According to LDA, the neutral point defect Ni$_{\mathrm{i}}$ in rhombohedral NiAgTe$_2$ [R-3m, No. 166] (supercell size: 28 atoms) has a DOS near E$_F$ (about ±0.4 eV) of 0.578 states/eV per atom.

According to PBEsol, tetragonal AlIn$_2$ScN$_4$ [I-4, No. 82] has a min. optical phonon freq. at Γ (imag. as negative) of 136.9 cm⁻¹.